rhodium (Rh) in Fm-3m, No. 225 (in tension along [110], other stresses relaxed) was studied in r2SCAN meta-GGA, where its smallest Christoffel matrix eigenvalue ρv² over all directions at 7.5% tensile strain equals 30.2 GPa.
Within r2SCAN meta-GGA, gallium nitride (GaN) in P63mc, No. 186 (wurtzite structure, in shear on (10-10) along [0001], other stresses relaxed) is found to have a minimum eigenvalue of the acoustic tensor at 21% shear strain of 48.3 GPa and a minimum eigenvalue of the acoustic tensor at 31.5% shear strain of 4.9 GPa.
aluminum nitride (AlN) in P63mc, No. 186 (wurtzite structure, in shear on (11-22) along [-1-123], other stresses relaxed) was studied in r2SCAN meta-GGA, where its minimum eigenvalue of the acoustic tensor at 21% shear strain equals 19.9 GPa.
Al in Fm-3m (in tension along [110], other stresses relaxed) was studied in r2SCAN meta-GGA, where its smallest Christoffel matrix eigenvalue ρv² over all directions at 10% tensile strain equals 4.3 GPa.